Simulation summary

## SnGeF4 (P21)
PET-MAD-S 1.6 (machine-learned potential) results
remark: doubtful: it includes the strain energy of another functional's geometry
formation energy: -2.3 eV/atom

## Sr4As2O, (100) film, about 7 Å thick (on the ordered crystal's own axes), with Pb for the outermost Sr
PBE results
work function: 3.3 eV

## NaAg4Br5 (C2/m, no. 12)
PET-OMat-S (machine-learned potential) results
volume: 25 Å³/atom

## cesium hexachloroplatinate(IV) (Fm-3m, no. 225), neutral Cs-site vacancy (V_Cs), supercell size: 36 atoms
PBE results
net spin moment of the cell: 0.999 μB
largest spin moment on one atom: 0.091 μB

## GaAl2As2P (P3m1, no. 156), (11-20) surface plane, 7.9 Å slab
r2SCAN results
theoretical band gap: 1.5 eV

## zirconium(IV) selenide, 2D sheet
PBE results
electron affinity: 5.1 eV

## TaMoS4 (Cm, no. 8), 2D sheet, number of layers: 2
PBE+D3(BJ) results
work function: 6.0 eV

## quartz (silicon(IV) oxide) (P3221, no. 154), (0001) surface plane, 9.1 Å slab
r2SCAN results
remark: doubtful: it includes the strain energy of another functional's geometry
surface energy: 2.6 J/m2
expt.: SiO2 (quartz, P3121): mean surface energy = 0.78 J/m² (powder)